Calculated properties

| Compound | System | Theory | Remark | Segregation energy from the same sort of site in bulk NiAl (negative if bound) (most stable site) [eV] |
|---|---|---|---|---|
| Σ5 (210)[001] symmetric tilt GB in CsCl-type NiAl with Mn on Ni sites | 1.36 solute atoms per nm² | RPBE | not checked against measurements | -0.32 |